First-principles data

* 3L MoSe2/WSe2/MoSe2 (AbA BcB CaC, bottom → top), site letters run upward, cations lowercase and anions uppercase, layers constrained to equal in-plane lattice constants: r2SCAN+rVV10 (remark: not checked against measurements) 2D electron density gained by layer 2 from layer 1 beneath it 0.31 ×10¹² cm⁻², 2D electron density gained by layer 3 from layer 2 beneath it 2.57 ×10¹² cm⁻²
* vdW trilayer of WS2 (AbA, bottom), MoS2 (BaB, middle) and WS2 (AbA, top), site letters run upward, cations lowercase and anions uppercase, layers constrained to equal in-plane lattice constants: r2SCAN+rVV10 (remark: not checked against measurements) 2D electron density gained by layer 2 from layer 1 beneath it 0.87 ×10¹² cm⁻², 2D electron density gained by layer 3 from layer 2 beneath it -0.87 ×10¹² cm⁻²